Computed values

According to PET-OMAD-S (machine-learned potential), GaAl3P3N [No. 25] has a mean atomic volume of 17.3 Å3/atom.
At the LDA level, TaRh2B4 [No. 71] (+1.5% [001] uniaxial strain) shows a mean atomic volume of 9.3 Å3/atom.
According to r2SCAN, In5NP2As2 [No. 160] (at p = 2 GPa) has a mean atomic volume of 24.0 Å3/atom.
According to r2SCAN, CuGa3As2Se2 [P-4m2] (at 3 GPa) has a mean atomic volume of 21.5 Å3/atom.